Ca3Y5 (P4/mmm) by r2SCAN meta-GGA → number of 4d electrons per yttrium atom in filled states 2.1, DOS-weighted average of E − EF over occupied Y 4d states -0.92 eV
Ag(HF2)2 (Fddd, #70) by r²SCAN+rVV10 → number of 4d electrons per silver atom in filled states 9.3, band center ε_4d − E_VBM of occupied Ag states -2.01 eV, number of 1s electrons per hydrogen atom in filled states 0.3, band center ε_1s − E_VBM of occupied H states -7.03 eV, number of 2p electrons per fluorine atom in filled states 5.6, band center ε_2p − E_VBM of occupied F states -3.10 eV
ScHfAl6 (P4/mmm) by r2SCAN meta-GGA → number of 3d electrons per scandium atom in filled states 2.2, DOS-weighted average of E − EF over occupied Sc 3d states -2.30 eV, number of 5d electrons per hafnium atom in filled states 3.6, DOS-weighted average of E − EF over occupied Hf 5d states -2.92 eV, number of 3p electrons per aluminum atom in filled states 2.1, DOS-weighted average of E − EF over occupied Al 3p states -4.01 eV
HgAs2 (C2/m) by r²SCAN+rVV10 → number of 5d electrons per mercury atom in filled states 9.9, DOS-weighted average of E − EF over occupied Hg 5d states -7.51 eV, number of 4s electrons per arsenic atom in filled states 1.8, DOS-weighted average of E − EF over occupied As 4s states -10.92 eV, number of 4p electrons per arsenic atom in filled states 3.5, DOS-weighted average of E − EF over occupied As 4p states -3.53 eV
Ti12CoAl3 (P4/mmm) by r2SCAN meta-GGA → number of 3d electrons per titanium atom in filled states 3.0, DOS-weighted average of E − EF over occupied Ti 3d states -1.29 eV, number of 3d electrons per cobalt atom in filled states 7.7, DOS-weighted average of E − EF over occupied Co 3d states -2.24 eV, number of 3p electrons per aluminum atom in filled states 2.7, DOS-weighted average of E − EF over occupied Al 3p states -2.45 eV
La5AgAu4 (P4/mmm, #123) by r2SCAN meta-GGA → number of 5d electrons per lanthanum atom in filled states 2.2, DOS-weighted average of E − EF over occupied La 5d states -2.26 eV, number of 4f electrons per lanthanum atom in filled states 0.2, DOS-weighted average of E − EF over occupied La 4f states -1.95 eV, number of 4d electrons per silver atom in filled states 9.7, DOS-weighted average of E − EF over occupied Ag 4d states -5.05 eV
Ba4Pd3Cu (Pmm2) by r2SCAN meta-GGA → number of 5p electrons per barium atom in filled states 6.0, DOS-weighted average of E − EF over occupied Ba 5p states -14.12 eV, number of 4d electrons per palladium atom in filled states 9.7, DOS-weighted average of E − EF over occupied Pd 4d states -2.68 eV, number of 3d electrons per copper atom in filled states 9.9, DOS-weighted average of E − EF over occupied Cu 3d states -2.81 eV
C18H7F5 (C2/c, #15) by r²SCAN+rVV10 → number of 2p electrons per carbon atom in filled states 2.6, band center ε_2p − E_VBM of occupied C states -5.20 eV, number of 1s electrons per hydrogen atom in filled states 0.7, band center ε_1s − E_VBM of occupied H states -5.93 eV, number of 2p electrons per fluorine atom in filled states 5.1, band center ε_2p − E_VBM of occupied F states -6.92 eV
Ti2Cu2GeSiAs2 (P-4m2, #115) by r2SCAN meta-GGA → number of 4p electrons per germanium atom in filled states 2.9, DOS-weighted average of E − EF over occupied Ge 4p states -4.29 eV, number of 3p electrons per silicon atom in filled states 2.8, number of 4s electrons per arsenic atom in filled states 1.6, DOS-weighted average of E − EF over occupied As 4s states -12.09 eV, number of 4p electrons per arsenic atom in filled states 4.0
Pd5GaP (P4/mmm, #123) by r2SCAN meta-GGA → number of 3p electrons per phosphorus atom in filled states 3.5, DOS-weighted average of E − EF over occupied P 3p states -5.39 eV
LaThN2 (R-3m, #166) by r2SCAN meta-GGA → number of 5d electrons per lanthanum atom in filled states 1.6, DOS-weighted average of E − EF over occupied La 5d states -2.43 eV, number of 4f electrons per lanthanum atom in filled states 0.2, DOS-weighted average of E − EF over occupied La 4f states -2.45 eV, number of 6d electrons per thorium atom in filled states 1.8, DOS-weighted average of E − EF over occupied Th 6d states -3.16 eV
TaW4Mo5 (P4/mmm, #123) by r2SCAN meta-GGA → number of 5d electrons per tantalum atom in filled states 3.9, DOS-weighted average of E − EF over occupied Ta 5d states -2.48 eV, number of 5d electrons per tungsten atom in filled states 4.8, DOS-weighted average of E − EF over occupied W 5d states -3.03 eV, number of 4d electrons per molybdenum atom in filled states 5.3, DOS-weighted average of E − EF over occupied Mo 4d states -2.86 eV
Pb4Zr3TiO12 (PZT 75/25) (I4mm, #107) by r2SCAN meta-GGA → number of 3d electrons per titanium atom in filled states 2.0, band center ε_3d − E_VBM of occupied Ti states -3.17 eV, number of 2p electrons per oxygen atom in filled states 4.9, band center ε_2p − E_VBM of occupied O states -2.33 eV
CuPdAsS2 (Cmc21, #36) by r2SCAN meta-GGA → number of 3d electrons per copper atom in filled states 9.6, DOS-weighted average of E − EF over occupied Cu 3d states -2.42 eV, number of 4d electrons per palladium atom in filled states 8.9, DOS-weighted average of E − EF over occupied Pd 4d states -4.24 eV, number of 4s electrons per arsenic atom in filled states 1.7, DOS-weighted average of E − EF over occupied As 4s states -11.48 eV
Ba6AgAu2 (Pnnm, #58) by r2SCAN meta-GGA → number of 5p electrons per barium atom in filled states 6.0, DOS-weighted average of E − EF over occupied Ba 5p states -14.73 eV, number of 4d electrons per silver atom in filled states 9.9, DOS-weighted average of E − EF over occupied Ag 4d states -5.25 eV, number of 5d electrons per gold atom in filled states 9.8, DOS-weighted average of E − EF over occupied Au 5d states -4.91 eV
ordered Ba0.5Sr0.5Mg (Cm, #8) by r2SCAN meta-GGA → number of 5p electrons per barium atom in filled states 6.0, DOS-weighted average of E − EF over occupied Ba 5p states -14.32 eV
SrNi2(AsO4)2·2H2O (C2/m, #12) by r²SCAN+U → number of 4p electrons per arsenic atom in filled states 1.2, band center ε_4p − E_VBM of occupied As states -4.83 eV, number of 2p electrons per oxygen atom in filled states 5.1, band center ε_2p − E_VBM of occupied O states -3.13 eV
C18H28N2Si2 (P-1, #2) by r²SCAN+rVV10 → number of 2p electrons per carbon atom in filled states 3.1, band center ε_2p − E_VBM of occupied C states -4.53 eV
Sc3Ag2In (P4/mmm, #123) by r2SCAN meta-GGA → number of 3d electrons per scandium atom in filled states 1.8, DOS-weighted average of E − EF over occupied Sc 3d states -1.75 eV, number of 4d electrons per silver atom in filled states 9.7, DOS-weighted average of E − EF over occupied Ag 4d states -5.36 eV, number of 5s electrons per indium atom in filled states 1.2, DOS-weighted average of E − EF over occupied In 5s states -5.98 eV
C44H26 (P-1, #2) by r²SCAN+rVV10 → number of 2p electrons per carbon atom in filled states 3.0, band center ε_2p − E_VBM of occupied C states -5.84 eV, number of 1s electrons per hydrogen atom in filled states 0.7, band center ε_1s − E_VBM of occupied H states -6.47 eV
Hf4Fe2Ga5 (P2/m) by r2SCAN meta-GGA → number of 5d electrons per hafnium atom in filled states 3.1, DOS-weighted average of E − EF over occupied Hf 5d states -2.34 eV, number of 3d electrons per iron atom in filled states 6.9, DOS-weighted average of E − EF over occupied Fe 3d states -1.92 eV, number of 4s electrons per gallium atom in filled states 1.1, DOS-weighted average of E − EF over occupied Ga 4s states -6.69 eV
PdBiSb (P4/nmm, #129) by r²SCAN+rVV10 → number of 4d electrons per palladium atom in filled states 9.3, DOS-weighted average of E − EF over occupied Pd 4d states -3.57 eV, number of 6s electrons per bismuth atom in filled states 1.9, DOS-weighted average of E − EF over occupied Bi 6s states -10.95 eV, number of 6p electrons per bismuth atom in filled states 3.0, DOS-weighted average of E − EF over occupied Bi 6p states -3.41 eV
Ta2VSb (Ama2) by r2SCAN meta-GGA → number of 5d electrons per tantalum atom in filled states 4.2, DOS-weighted average of E − EF over occupied Ta 5d states -2.17 eV, number of 3d electrons per vanadium atom in filled states 4.0, DOS-weighted average of E − EF over occupied V 3d states -1.39 eV, number of 5s electrons per antimony atom in filled states 1.4, DOS-weighted average of E − EF over occupied Sb 5s states -11.05 eV
Zr2Pt3Ga5 (Cmc21, #36) by r2SCAN meta-GGA → number of 4d electrons per zirconium atom in filled states 3.0, DOS-weighted average of E − EF over occupied Zr 4d states -2.46 eV, number of 5d electrons per platinum atom in filled states 8.9, DOS-weighted average of E − EF over occupied Pt 5d states -4.11 eV, number of 4s electrons per gallium atom in filled states 1.1, DOS-weighted average of E − EF over occupied Ga 4s states -7.05 eV